compound & method & result \\
\hline
WN/AlGaN2(0001) contact & r2SCAN & interface energy -0.37 J/m² \\
cubic LiZn(100) on face-centered cubic Ac(100) & r2SCAN+rVV10 & work of separation 1.36 J/m²; shortest distance across 3.01 Å; contact potential 0.69 eV \\